DFT results

Compound, Space group, Functional, Result
orthorhombic ZnSiN2, -, r2SCAN+rVV10, bulk elastic modulus 218 GPa
Fe7Co2 (0001) surface, P-3m1, r2SCAN, surface formation energy 2.83 J/m²